Calculations on tetragonal Sm2Hf2O5S2 (I4/mmm, no. 139) with DFT-HSE06 (remark: 4f levels left out) yield a calculated least direct gap of 3.41 eV, a calculated band gap with spin-orbit coupling of 3.33 eV and a calculated least direct gap with spin-orbit coupling of 3.33 eV.